A Zn atom (with a share of the trapped electrons; neighbours O at 2.00, 2.01, 2.14 and 2.15 Å; nearest metal In at 2.72 Å; 5.16 Å from the defect) at an O vacancy holding one H (charge -1; as H on metal; the missing O was bonded to 2 In and 2 Ga; nearest metals Ga at 2.1 Å, In at 2.4 Å, Ga at 2.4 Å, In at 2.8 Å and In at 3.2 Å) in melt-quenched amorphous InGaZnO₄ (quench rate 270 K/ps) was studied in LAK on r2SCAN geometries (remark: such values missed their lab check; a learned potential made the glass; it may ionize in a larger cell; metals trap two of the electrons, and in HSE06 such forms are almost never as stable as charge +1; includes a lasting rearrangement of the glass; the sign means little, as η is near 1), where its quadrupole coupling C_Q of ⁶⁷Zn equals 14.8 MHz and its field-gradient asymmetry η equals 0.97.